First-principles data

the reaction BHCl2* → BCl2* + H* on Mo(110) was studied in harmonic transition-state theory on rev-vdW-DF2 (remark: this method missed its lab check on barriers), where its log10 of the forward rate constant in s⁻¹ at 200 °C equals 9.4, its log10 of the forward rate constant in s⁻¹ at 300 °C equals 10.2, its log10 of the forward rate constant in s⁻¹ at 400 °C equals 10.7, its log10 of the backward rate constant in site⁻¹ s⁻¹ at 300 °C and unit coverages equals 10.0 and its log10 of the fraction of gas-phase collisions with the surface that lead to reaction at 300 °C equals 0.0.

Within harmonic transition-state theory on RPBE//rev-vdW-DF2, the elementary step CH2N* + * → HCN* + H* on Ru(10-11) is found to have a log10 of the forward rate constant in s⁻¹ at 200 °C of 8.8, a log10 of the forward rate constant in s⁻¹ at 300 °C of 9.5, a log10 of the forward rate constant in s⁻¹ at 400 °C of 10.1 and a log10 of the backward rate constant in site⁻¹ s⁻¹ at 300 °C and unit coverages of 6.9.